We ran DFT (PBEsol) on MnRu2Zn (Fm-3m) (remark: not the ground state) and found that its formation energy is 0.06 eV/atom.
When Ti2VMoS8 (Pmm2) is calculated with hybrid DFT (HSE06) (remark: doubtful: it includes the strain energy of another functional's geometry), the formation energy is -1.08 eV/atom.
When CsPo (P63/mmc) is calculated with DFT (PBEsol), the volume is 53.5 Å³/atom.
When RbLiO6 (C2/m) is calculated with DFT (r2SCAN), the density is 2.814 g/cm³, the mean distance to the nearest neighbour is 1.591 Å, the lattice constant a is 6.189 Å, the lattice constant b is 5.493 Å, the lattice constant c is 6.559 Å and the β of the conventional cell is 94.29 °.
We ran PET-MAD-S 1.6 (machine-learned potential) on Ag2CuAl5 (Cmmm) and found that its lowest optical phonon at the zone centre (negative if imaginary) is 55.89 cm⁻¹.
We ran DFT (r2SCAN) on TiLiAu (I4mm) (remark: not the ground state) and found that its magnetic moment is 0.32 μB/atom.
We ran DFT (PBEsol) on V2CrIr2CuGa2 (P-4m2) (lattice fixed to that of Ti2CrIr2CuGa2) and found that its mean distance to the nearest neighbour is 2.564 Å and its mean distance from the V site to its 8 nearest neighbours is 2.612 Å.
When CaPbAl2O5 (Cm) is calculated with DFT (PBEsol), the reflectance at 589 nm is 17.79 %, the refractive index at 589 nm is 2.459, the extinction coefficient at 589 nm is 0.002, the refractive index at 193 nm is 2.025 and the extinction coefficient at 193 nm is 1.139.
When NiFe6Ge6 (Immm) is calculated with DFT (r2SCAN), the formation energy is 0.03 eV/atom.
When AgSc3As2Te2 (P-4m2) is calculated with DFT (r2SCAN), the density is 4.665 g/cm³, the mean distance to the nearest neighbour is 2.697 Å, the lattice constant a is 4.852 Å, the lattice constant c is 9.796 Å and the mean distance from the Sc site to its 4 nearest neighbours is 2.688 Å.
We ran PET-OMat-S (machine-learned potential) on Au3Ge (I4/mmm) and found that its lowest optical phonon at the zone centre (negative if imaginary) is 53.33 cm⁻¹.
We ran DFT (PBEsol) on Ba2Ir2Al7Cd (P2/m) and found that its formation energy is -0.44 eV/atom.
When Ga2Sn4BiAs (Aem2) (biaxial ε∥ = +1.2%, (001) plane) is calculated with r2SCAN+SOC, the density of states within about 0.4 eV of the Fermi level is 0.124 states/eV per atom.
When Sn4GeSi3 (Cm) is calculated with LAK (remark: doubtful: it includes the strain energy of another functional's geometry), the formation energy is 0.19 eV/atom.
When MgCd3S3Se (Fmmm) is calculated with SCAN+rVV10 (remark: doubtful), the hole mass (harmonic mean over directions) is 0.620 m_e.
We ran LDA+U+SOC on Ag2CrO2 (P-3m1) (ferromagnetic alignment) and found that its density of states within about 0.4 eV of the Fermi level is 0.312 states/eV per atom, its largest spin moment on one atom is 2.740 μB and its largest orbital moment on one atom, in size is 0.036 μB.